{"formula": "Ca2MnOsO6", "sg": "P21/c, no. 14", "xc": "r²SCAN+U", "largest atom-resolved magnetic moment [μB]": 3.38, "μ0M [T]": 0.00, "E(lowest non-FM order) − E(FM) [meV per magnetic atom]": -78}
{"formula": "CoMnO3(OH)", "sg": "Pm, no. 6", "xc": "r²SCAN+U", "largest atom-resolved magnetic moment [μB]": 2.57, "μ0M [T]": 0.00, "E(lowest non-FM order) − E(FM) [meV per magnetic atom]": -7}